r2SCAN+rVV10 gives Rb₂Pb₂O₃(100) (space group I2₁3, no. 199) (terminated at a different atomic plane) an E_surf of 0.69 J/m^2.
r2SCANh gives ScAl₁₅Si₈Se₈ (space group C2, no. 5) a magnetic moment of 0.00 μB per atom.
r2SCAN predicts that NiRh14 (space group P42/mnm) has a calculated electronic band gap of 0.00 eV.
r2SCAN gives Ca₂AlGe₂ (space group Ibam, no. 72) an atomic volume of 25.0 Å³ per atom.